First-principles data

compound	system	theory	remark	result
Ru_3 on Si(111):CH3, one CH3 per outermost Si atom	lowest total energy among the structures sampled, no cluster-surface reaction	r2SCAN+rVV10	this method missed its lab check; may include a change of the surface itself; an atom lies within the surface; the lowest form lies wholly beneath the top layer; the flat form isn't level	formation energy per atom with respect to bulk metal 1.14 eV; average binding energy per atom of the supported cluster, free-atom reference (positive = bound) 5.53 eV
a 3-atom Ni cluster on α-cristobalite SiO2(101) with 2.4 OSiMe3 and 2.4 OH per nm²	lowest form found, unreacted with the surface	DFT (PBEsol)	the same calculation in r2SCAN+rVV10 missed its lab check; an atom lies within the surface; rests on an intact structure that is metastable against reacting with the surface	formation energy per atom with respect to bulk metal 2.56 eV; average binding energy per atom of the supported cluster, free-atom reference (positive = bound) 2.90 eV
a 3-atom Pd cluster on hydroxylated monoclinic HfO2(-111), with 2.3 terminal OH and 2.3 bridging OH per nm²	lowest form found, unreacted with the surface	r2SCAN+rVV10	this method missed its lab check; this method wrongly makes the bulk metal magnetic	formation energy per atom with respect to bulk metal 1.86 eV